{"compound": "C8H9NSe", "space_group": "P-1", "system": "+1.5% (001) biaxial strain, out-of-plane dimension fixed", "method": "HSEsol", "mean electron effective mass [m_e]": 1.38}
{"compound": "LaClAt2", "space_group": "R3m", "method": "r2SCAN+D3(BJ)", "remark": "doubtful", "mean electron effective mass [m_e]": 1.16}
{"compound": "CO2", "space_group": "P42/mnm", "system": "at 1.5 GPa", "method": "r2SCAN+D3(BJ)", "mean electron effective mass [m_e]": 0.74}
{"compound": "Pb4SnS4Te", "space_group": "I4mm", "system": "+1% uniaxial strain along [100], other dimensions held", "method": "DFT-PBEsol", "mean electron effective mass [m_e]": 0.18}
{"compound": "Al2Sn2O7", "space_group": "C2/c", "method": "mBEEF", "mean electron effective mass [m_e]": 0.38}
{"compound": "Na3CrI6", "space_group": "P-31c", "method": "DFT (r2SCAN)", "mean electron effective mass [m_e]": 6.17}
{"compound": "TeI", "space_group": "P-1", "method": "rev-vdW-DF2", "remark": "doubtful: it relaxed to a cell whose proportions differ from the given one's by over 8%", "mean electron effective mass [m_e]": 0.29}
{"compound": "LaScAl2O6", "space_group": "P4/mmm", "system": "at 6 GPa", "method": "r2SCAN+rVV10", "mean electron effective mass [m_e]": 0.78}
{"compound": "Cs2LiNF6", "space_group": "Fm-3m", "system": "at 3 GPa", "method": "WC", "mean electron effective mass [m_e]": 1.84}
{"compound": "moganite (SiO2)", "system": "ε_[100] = +3%, uniaxial", "method": "DFT-PBEsol", "mean electron effective mass [m_e]": 0.51, "measured": "SiO2 (amorphous): electron mass 0.5 m_e (film, tunnelling effective mass, thermally grown thin oxide, Fowler-Nordheim tunnelling)"}
{"compound": "Li5PTe", "space_group": "P4/mmm", "system": "on the lattice of Li5PSe", "method": "WC", "mean electron effective mass [m_e]": 0.44}
{"compound": "VPO5", "space_group": "P4/nmm", "method": "TPSS", "mean electron effective mass [m_e]": 2.02}
{"compound": "Pb2MgZnSe4", "space_group": "Pm", "method": "DFT-PBEsol", "mean electron effective mass [m_e]": 0.51}
{"compound": "C18H10Br2N2", "space_group": "P21/c", "method": "MVS", "remark": "doubtful", "mean electron effective mass [m_e]": 3.82}
{"compound": "La3CuZrS7", "space_group": "P63", "method": "HISS", "mean electron effective mass [m_e]": 0.66}
{"compound": "NiAs-type BaO", "space_group": "P63/mmc", "method": "DFT (r2SCAN)", "mean electron effective mass [m_e]": 0.56, "measured": "BaO (phase not stated): electron mass 0.59 m_e (600 K, Hall mobility)"}
{"compound": "CBr3F3Si", "space_group": "C2/m", "method": "vdW-DF-C09", "mean electron effective mass [m_e]": 1.54}
{"compound": "Cs2CrOBr5", "space_group": "I4mm", "method": "DFT-PBEsol", "remark": "doubtful", "mean electron effective mass [m_e]": 6.05}
{"compound": "GeH3Cl", "space_group": "Cmc21", "method": "r2SCAN+D3(BJ)", "mean electron effective mass [m_e]": 0.56}
{"compound": "BaGa2Te4", "space_group": "Cccm", "system": "keeping the SrGa2Te4 lattice", "method": "DFT-PBEsol", "remark": "doubtful: the gap is so narrow that the bands may be inverted", "mean electron effective mass [m_e]": 0.19}
{"compound": "N-Nb2O5", "space_group": "C2/m", "system": "-1.5% (100) biaxial strain", "method": "hybrid DFT (HSE06)", "mean electron effective mass [m_e]": 0.67, "measured": "unstrained Nb2O5 (phase not stated): electron mass 3 m_e (density-of-states)"}
{"compound": "Ca3BeN2O", "space_group": "P4/mmm", "method": "hybrid DFT (HSE06)", "mean electron effective mass [m_e]": 0.37}
{"compound": "Sr2CN2F2", "space_group": "P-3m1", "method": "optB86b-vdW", "mean electron effective mass [m_e]": 0.62}
{"compound": "rhombohedral Se", "space_group": "R-3", "system": "at 1.5 GPa", "method": "rev-vdW-DF2", "remark": "doubtful", "mean electron effective mass [m_e]": 0.20}
{"compound": "ordered K0.5Rb1.5NaIrBr6", "space_group": "Cm", "method": "DFT-PBEsol", "remark": "doubtful", "mean electron effective mass [m_e]": 0.92}
{"compound": "Cs2PtF6", "space_group": "P-3m1", "method": "rev-vdW-DF2", "mean electron effective mass [m_e]": 3.53}
{"compound": "Rb4AgH5", "space_group": "R-3m", "method": "DFT (r2SCAN)", "mean electron effective mass [m_e]": 0.52}
{"compound": "CaPtO3", "space_group": "Cmcm", "method": "DFT (r2SCAN)", "mean electron effective mass [m_e]": 1.08}
{"compound": "Cs2LiCoI6", "space_group": "P-3m1", "method": "WC", "remark": "doubtful", "mean electron effective mass [m_e]": 0.98}
{"compound": "Zn5SeTe4", "space_group": "I-4m2", "method": "vdW-DF2", "mean electron effective mass [m_e]": 0.05}
{"compound": "LaLuAl2O6", "space_group": "R32", "method": "DFT-PBEsol", "mean electron effective mass [m_e]": 1.69}
{"compound": "Pb3Nb2O8", "space_group": "R-3m", "system": "keeping the Ba3Nb2O8 lattice", "method": "DFT-PBEsol", "mean electron effective mass [m_e]": 1.62}